DFT results

When a substitutional Zr dopant in carbon (C) in Fd-3m, cubic (uncharged) is calculated with HSE06 (partly with r2SCAN force constants) + T-matrix (remark: not checked against measurements; from a small supercell, whose images affect the defect strongly), the resonant phonon-scattering frequency is 5.5 THz.
We ran r2SCAN + T-matrix on Sn on Si's site in 3C-SiC in F-43m (neutral) (remark: not checked against measurements) and found that its resonant phonon-scattering frequency is 4.7 THz.